DD-PBE0 on HSE06 geometries predicts that an O(C)-V(Si) pair in 3C-SiC (3C polytype, charge -1, spin 1/2, about Cs symmetry, nucleus: C with 3 Si at 1.83 Å, with the most spin) has an A_iso(¹³C) of 120 MHz, an axial component b of the carbon-13 hyperfine tensor (A∥ = a + 2b) of 55.1 MHz and an atomic spin population (Voronoi partitioning) of 0.627 electrons.

transition-state theory on optB88-vdW//r2SCAN+rVV10 predicts that the reaction O-H* + MoO2Cl2 → O-MoO2Cl* + HCl at a full inhibitor layer of CF3C2H4SH (bound by CF3C2H4SH + OH* → C3H4SF3* + H2O; 2.7 per nm²) on amorphous Al2O3 with 7.2 OH/nm² (1.11 nm² surface unit cell, gas-phase pressure of 10 Pa) (remark: not checked against measurements; an unconfirmed saddle; one patch of a glass that a learned potential made; the separated products may be too high; the slab has a lower form; with estimated vibrations) has a log10(net TOF / s⁻¹) at 250 °C, without competing reactions of -0.7, a log10(net TOF / s⁻¹) at 400 °C, without competing reactions of -0.5 and a log10(net TOF / s⁻¹) at 550 °C, without competing reactions of -0.4.